Simulation summary

When a neutral manganese-on-iron antisite in Co4FeMn3 [P4/mmm] (supercell of 32 atoms) is calculated with PBEsol+DMFT, the largest long-lived d-shell local moment in the paramagnetic state is 3.296 μB and the largest instantaneous d-shell moment m_inst is 3.513 μB.
We ran PBEsol+DMFT on NiCoW2 [C2/m] and found that its largest long-lived d-shell local moment in the paramagnetic state is 0.419 μB, its largest instantaneous d-shell moment m_inst is 1.519 μB and its quasiparticle mass enhancement 1/Z is 1.454.
We ran PBEsol+DMFT on a chromium-for-calcium substitution in titanite-type CaGe2O5 [C2/c] (1/4 substitution) and found that its largest long-lived d-shell local moment in the paramagnetic state is 3.930 μB and its largest instantaneous d-shell moment m_inst is 3.969 μB.
When Ni2La2GeSi [P-6m2] is calculated with PBEsol+DMFT, the largest long-lived d-shell local moment in the paramagnetic state is 0.088 μB and the largest instantaneous d-shell moment m_inst is 1.016 μB.
When Pd4PtZr [F-43m] is calculated with PBEsol+DMFT, the largest long-lived d-shell local moment in the paramagnetic state is 0.044 μB, the largest instantaneous d-shell moment m_inst is 0.743 μB and the quasiparticle mass enhancement 1/Z is 1.058.
When a gold-for-cobalt substitution in CoRu3Sc2 [R-3m] (1/4 substitution) is calculated with PBEsol+DMFT, the largest long-lived d-shell local moment in the paramagnetic state is 0.339 μB and the largest instantaneous d-shell moment m_inst is 1.538 μB.
When a neutral interstitial hydrogen atom in Bi2MnSe4 [I4_1/amd] (supercell of 28 atoms) is calculated with PBEsol+DMFT, the largest long-lived d-shell local moment in the paramagnetic state is 4.732 μB and the largest instantaneous d-shell moment m_inst is 4.761 μB.
When Co2La3Si2N3 [I4/mmm] is calculated with PBEsol+DMFT, the largest long-lived d-shell local moment in the paramagnetic state is 0.064 μB, the largest instantaneous d-shell moment m_inst is 1.277 μB and the quasiparticle mass enhancement 1/Z is 1.137.
When Ir5CrSc2B2 [P4/mbm] is calculated with PBEsol+DMFT, the largest long-lived d-shell local moment in the paramagnetic state is 3.034 μB and the largest instantaneous d-shell moment m_inst is 3.346 μB.
We ran PBEsol+DMFT on the neutral manganese vacancy (next to 4 Co and 4 Mn) in InCoMn2 [F-43m] (supercell of 32 atoms) and found that its largest long-lived d-shell local moment in the paramagnetic state is 3.272 μB and its largest instantaneous d-shell moment m_inst is 3.495 μB.
When Fe16Al11ZnGe4 [I4mm] is calculated with PBEsol+DMFT, the largest long-lived d-shell local moment in the paramagnetic state is 1.238 μB and the largest instantaneous d-shell moment m_inst is 1.988 μB.
When TiWSiC3 (11-20) [P3m1] (d_slab = 4.7 Å) is calculated with PBEsol+DMFT, the largest long-lived d-shell local moment in the paramagnetic state is 0.056 μB and the largest instantaneous d-shell moment m_inst is 1.496 μB.
When Ni5MnP [P4/mmm] is calculated with PBEsol+DMFT, the largest long-lived d-shell local moment in the paramagnetic state is 3.643 μB and the largest instantaneous d-shell moment m_inst is 3.784 μB.
When Co2Sb3 [R-3c] is calculated with PBEsol+DMFT, the largest long-lived d-shell local moment in the paramagnetic state is 0.140 μB, the largest instantaneous d-shell moment m_inst is 1.348 μB and the quasiparticle mass enhancement 1/Z is 1.270.
When AuPt9Fe2 [P4/mmm] is calculated with PBEsol+DMFT, the largest long-lived d-shell local moment in the paramagnetic state is 2.932 μB and the largest instantaneous d-shell moment m_inst is 3.068 μB.
When the (001) surface of CuTa2O6 [P-1] (17.8 Å film) is calculated with PBEsol+DMFT (remark: not the ground state), the largest long-lived d-shell local moment in the paramagnetic state is 0.886 μB and the largest instantaneous d-shell moment m_inst is 0.957 μB.
When orthorhombic perovskite RuCaO3 is calculated with PBEsol+DMFT, the largest long-lived d-shell local moment in the paramagnetic state is 1.270 μB, the largest instantaneous d-shell moment m_inst is 1.884 μB and the quasiparticle mass enhancement 1/Z is 2.806.
We ran PBEsol+DMFT on Pt2Co5 [C2/m] and found that its largest long-lived d-shell local moment in the paramagnetic state is 1.101 μB, its largest instantaneous d-shell moment m_inst is 1.739 μB and its quasiparticle mass enhancement 1/Z is 2.761.
When WIrCo2 [Cmcm] is calculated with PBEsol+DMFT, the largest long-lived d-shell local moment in the paramagnetic state is 0.291 μB, the largest instantaneous d-shell moment m_inst is 1.480 μB and the quasiparticle mass enhancement 1/Z is 1.473.
We ran PBEsol+DMFT on the (100) surface of CoPtNi2 [I-4m2] (3.6 Å film) and found that its largest long-lived d-shell local moment in the paramagnetic state is 1.872 μB and its largest instantaneous d-shell moment m_inst is 1.977 μB.
We ran PBEsol+DMFT on AgNiCoAl [Pmmm] and found that its largest long-lived d-shell local moment in the paramagnetic state is 0.755 μB, its largest instantaneous d-shell moment m_inst is 1.514 μB and its quasiparticle mass enhancement 1/Z is 2.163.
When a lithium-for-silver substitution in In2AgNb [P4/mmm] (1/8 substitution) is calculated with PBEsol+DMFT, the largest long-lived d-shell local moment in the paramagnetic state is 0.106 μB and the largest instantaneous d-shell moment m_inst is 1.776 μB.
When Ge substituting for Bi in BaLaNiBiO6 [Cm] (1 in 4) is calculated with PBEsol+DMFT, the largest long-lived d-shell local moment in the paramagnetic state is 1.584 μB and the largest instantaneous d-shell moment m_inst is 1.739 μB.
We ran PBEsol+DMFT on Pt4Co2Fe3 (001) [C2/m] (d_slab = 15.0 Å) and found that its largest long-lived d-shell local moment in the paramagnetic state is 2.894 μB and its largest instantaneous d-shell moment m_inst is 3.021 μB.
We ran PBEsol+DMFT on Al2NiFeIr2Zr2 [P-4m2] and found that its largest long-lived d-shell local moment in the paramagnetic state is 0.544 μB, its largest instantaneous d-shell moment m_inst is 1.744 μB and its quasiparticle mass enhancement 1/Z is 1.486.
We ran PBEsol+DMFT on CrCaF5 [C2/m] and found that its largest long-lived d-shell local moment in the paramagnetic state is 2.930 μB and its largest instantaneous d-shell moment m_inst is 3.011 μB.
When AlCuAuMn (110) [F-43m] (d_slab = 8.6 Å) is calculated with PBEsol+DMFT, the largest long-lived d-shell local moment in the paramagnetic state is 3.847 μB and the largest instantaneous d-shell moment m_inst is 3.925 μB.
When a rhenium-for-titanium substitution in L12 Rh3Ti (25% Re-doped) is calculated with PBEsol+DMFT, the largest long-lived d-shell local moment in the paramagnetic state is 0.057 μB and the largest instantaneous d-shell moment m_inst is 1.553 μB.
We ran PBEsol+DMFT on MAX-phase GaV2C and found that its largest long-lived d-shell local moment in the paramagnetic state is 0.126 μB and its largest instantaneous d-shell moment m_inst is 1.804 μB.
When Cu2Ca3O4Br2 [I4/mmm] is calculated with PBEsol+DMFT, the largest long-lived d-shell local moment in the paramagnetic state is 0.504 μB and the largest instantaneous d-shell moment m_inst is 0.864 μB.
We ran PBEsol+DMFT on Pt4Co3Fe2 [C2/m] and found that its largest long-lived d-shell local moment in the paramagnetic state is 2.549 μB and its largest instantaneous d-shell moment m_inst is 2.795 μB.
When Ti8Si2CN3 [Cm] is calculated with PBEsol+DMFT, the largest long-lived d-shell local moment in the paramagnetic state is 0.128 μB, the largest instantaneous d-shell moment m_inst is 1.561 μB and the quasiparticle mass enhancement 1/Z is 1.170.